Calculated properties

formula  case  theory  remark  result
bare C54-phase TiSi2(001)  surface Ti atom (bonded to 8 Si; 0.1 Å below the surface's top heavy atom; one of 8 alike)  RPBE ΔSCF on r²SCAN+rVV10 geometries  its lab check passed, but had no case like this; the thin slab distorts; the surface is metastable, as it has a lower form  ΔE_B(Ti 2p3/2) relative to the substrate line 0.36 eV
TiN(100) (clean surface)  surface Ti atom (bonded to 5 N, and to N of the adsorbate; 0.1 Å below the adsorbate-free surface's top heavy atom) beside intact adsorbed BuNH2, adsorbed at an areal density of 0.86/nm²  PBEsol ΔSCF on r²SCAN+rVV10 geometries  its lab check passed, but had no case like this  ΔE_B(Ti 2p3/2) relative to the substrate line 0.12 eV
fluorinated anatase TiO2(001), with 4.7 terminal F per nm²  surface Ti atom (bonded to 5 O; 1.6 Å below the surface's top heavy atom; one of 3 alike)  r²SCAN ΔSCF on r²SCAN+rVV10 geometries  its lab check passed, but had no case like this; the real surface's full reconstruction is left out; less sure for a transition metal in a compound  ΔE_B(Ti 2p3/2) relative to the substrate line -0.17 eV; initial-state Ti 2p3/2 chemical shift referenced to the substrate signal -0.53 eV; screening component of the substrate-referenced titanium 2p3/2 binding-energy shift 0.36 eV
RuAl(110) (clean surface)  Ti atom (in I3Ti; bonded to 3 I, and to 2 Ru and 2 Al of the surface) of reacted TiI4 (split into I3Ti (on Al and Ru) and I (on Al and Ru)), adsorbed at an areal density of 1.00/nm²  r²SCAN ΔSCF on r²SCAN+rVV10 geometries  not checked against measurements; other products may be lower; less sure for a transition metal in a compound  core-level Ti 2p3/2 binding-energy shift (relative to Ti bonded to 4 I in gaseous titanium tetraiodide, after adding the adsorbate-free surface's work function) -3.86 eV; initial-state part of the Ti 2p3/2 shift (relative to Ti bonded to 4 I in gaseous titanium tetraiodide, after adding the adsorbate-free surface's work function) -1.29 eV; final-state (screening) part of the Ti 2p3/2 shift (relative to Ti bonded to 4 I in gaseous titanium tetraiodide, after adding the adsorbate-free surface's work function) -2.57 eV
amorphous Al2O3 surface at a coverage of 7.2 OH per nm²  Ti atom (bonded to 4 Cl, and to 2 O of the surface) of intact adsorbed TiCl4, adsorbed at an areal density of 0.90/nm²  PBEsol ΔSCF on r²SCAN+rVV10 geometries  not checked against measurements; one small patch, and a learned potential made the glass; the surface is metastable, as it has a lower form; less sure, as electrons probably drifted into a level that the hole pulls down; less sure for a transition metal in a compound  titanium 2p3/2 core-electron binding energy shift (ΔCEBE) from Ti bonded to 4 Cl in gaseous TiCl4 -1.83 eV
MgO(100) (clean surface)  Ti atom (bonded to 4 N, and to O of the surface) of intact adsorbed Ti(NMe2)4, adsorbed at an areal density of 0.71/nm²  r²SCAN ΔSCF on r²SCAN+rVV10 geometries  not checked against measurements; less sure for a transition metal in a compound  core-level Ti 2p3/2 binding-energy shift (relative to Ti bonded to 4 N in gaseous Ti(NMe2)4) 0.12 eV; initial-state part of the Ti 2p3/2 shift (relative to Ti bonded to 4 N in gaseous Ti(NMe2)4) 1.17 eV; final-state (screening) part of the Ti 2p3/2 shift (relative to Ti bonded to 4 N in gaseous Ti(NMe2)4) -1.05 eV
clean Mo(110) surface  Ti atom (in Cl2Ti; bonded to 2 Cl, and to 4 Mo of the surface) of reacted TiCl4 (split into Cl2Ti (on Mo) and 2 × Cl (on Mo)), adsorbed at an areal density of 0.89/nm²  RPBE ΔSCF on r²SCAN+rVV10 geometries  not checked against measurements; other products may be lower; less sure for a transition metal in a compound  ΔBE(Ti 2p3/2) vs. Ti bonded to 4 Cl in gas-phase TiCl4, after adding the work function Φ of the adsorbate-free surface -6.00 eV
OH-terminated m-HfO2(-111) (terminal OH: 2.3 nm⁻², bridging OH: 2.3 nm⁻²)  Ti atom (in Cl3Ti; bonded to 3 Cl, and to 2 O of the surface) of the adsorbed product of the step O-H* + TiCl4 → O-TiCl3* + HCl, adsorbed at an areal density of 0.76/nm²  r²SCAN ΔSCF on r²SCAN+rVV10 geometries  not checked against measurements; the product may have lower forms; less sure, as electrons probably drifted into a level that the hole pulls down; less sure for a transition metal in a compound  titanium 2p3/2 core-electron binding energy shift (ΔCEBE) from Ti bonded to 4 Cl in gaseous TiCl4 -2.30 eV; core-hole screening part of the Ti 2p3/2 CLS relative to Ti coordinated to 4 Cl in an isolated TiCl4 molecule -1.19 eV